First-principles data

Q: What does HSE06+SOC give for V substituting for Hf in HfSnPt2Se8 (P2/m) (1 in 4) (remark: doubtful: the moment doesn't fit the electron count, so bands are partly filled on this k-mesh)?
A: The computed maximum bandgap in the neighbourhood of the Fermi energy is 0.451 eV, the net magnetic moment of the simulation cell (spin only) is 2.829 μ_B, the highest spin moment of any atom is 1.918 μ_B and the magnitude of the largest atomic orbital magnetic moment is 0.041 μ_B.